Computed values

Mn$_2$CdTe$_3$ in P$\bar{3}$m1; RPBE; near-Fermi-level density of states (DOS, window half-width ≈ 0.4 eV) 0.217 states/eV per atom; maximum local spin moment 4.140 μ_B
Cu$_4$AgPt in Pm, +1% equibiaxial strain in (001), other strain components zero; GGA-PBE; near-Fermi-level density of states (DOS, window half-width ≈ 0.2 eV) 0.292 states/eV per atom
HfSi$_5$C$_6$ in P3m1; r²SCAN; electron band mass 1.30 m_e
CaHgBi in P-62m; GGA-PBEsol; near-Fermi-level density of states (DOS, window half-width ≈ 0.2 eV) 0.347 states/eV per atom